Calculated properties

1. Cs2CeCl6 in P-3m1, p-type carriers: r2SCAN+SOC peak thermoelectric power factor per relaxation time at room temperature 11 ×10¹⁰ W/(m K² s), peak thermoelectric power factor per relaxation time at 600 K 15 ×10¹⁰ W/(m K² s), peak thermoelectric power factor per relaxation time at 900 K 17 ×10¹⁰ W/(m K² s)
2. Y4Al4O11 in P1, electrons in the conduction band: HSE06+SOC peak thermoelectric power factor per relaxation time at room temperature 7.3 ×10¹⁰ W/(m K² s), peak thermoelectric power factor per relaxation time at 600 K 17 ×10¹⁰ W/(m K² s), peak thermoelectric power factor per relaxation time at 900 K 20 ×10¹⁰ W/(m K² s)
3. GaAs, p-type carriers: r2SCAN+SOC (remark: The undoped crystal's own electrons and holes change the coefficient by 10 μV/K or more up to 10¹⁸ per cm³ at 900 K, and the second set's often at heavier doping and lower temperature too. Those values hang on the gap, and on giving electrons and holes the same relaxation time. r2SCAN usually makes a gap too narrow. HSE06 gives these bands a gap of 1.26 eV) peak thermoelectric power factor per relaxation time at room temperature 8.3 ×10¹⁰ W/(m K² s), peak thermoelectric power factor per relaxation time at 600 K 30 ×10¹⁰ W/(m K² s), peak thermoelectric power factor per relaxation time at 900 K 62 ×10¹⁰ W/(m K² s)
4. Ba3(BO3)(PO4) in P63mc, electrons in the conduction band: r2SCAN+SOC peak thermoelectric power factor per relaxation time at room temperature 3.5 ×10¹⁰ W/(m K² s), peak thermoelectric power factor per relaxation time at 600 K 8.1 ×10¹⁰ W/(m K² s), peak thermoelectric power factor per relaxation time at 900 K 12 ×10¹⁰ W/(m K² s)
5. ScInSe3 in Cmc21, p-type carriers: r2SCAN+SOC (remark: The undoped crystal's own electrons and holes change the coefficient by 10 μV/K or more up to 10¹⁹ per cm³ at 900 K, and the second set's often at heavier doping and lower temperature too. Those values hang on the gap, and on giving electrons and holes the same relaxation time. r2SCAN usually makes a gap too narrow. HSE06 gives these bands a gap of 1.29 eV) peak thermoelectric power factor per relaxation time at room temperature 4.8 ×10¹⁰ W/(m K² s), peak thermoelectric power factor per relaxation time at 600 K 12 ×10¹⁰ W/(m K² s), peak thermoelectric power factor per relaxation time at 900 K 20 ×10¹⁰ W/(m K² s)
6. KErO2 in R-3m, electrons: HSE06 hybrid DFT peak thermoelectric power factor per relaxation time at room temperature 13 ×10¹⁰ W/(m K² s), peak thermoelectric power factor per relaxation time at 600 K 39 ×10¹⁰ W/(m K² s), peak thermoelectric power factor per relaxation time at 900 K 70 ×10¹⁰ W/(m K² s)
7. Pb2Ti3O8 in C2/m, electrons in the conduction band: HSE06+SOC peak thermoelectric power factor per relaxation time at room temperature 6.0 ×10¹⁰ W/(m K² s), peak thermoelectric power factor per relaxation time at 600 K 17 ×10¹⁰ W/(m K² s), peak thermoelectric power factor per relaxation time at 900 K 25 ×10¹⁰ W/(m K² s)
8. Na2SiO3 in Cmc21, electrons in the conduction band: HSE06+SOC peak thermoelectric power factor per relaxation time at room temperature 2.9 ×10¹⁰ W/(m K² s), peak thermoelectric power factor per relaxation time at 600 K 8.1 ×10¹⁰ W/(m K² s), peak thermoelectric power factor per relaxation time at 900 K 15 ×10¹⁰ W/(m K² s)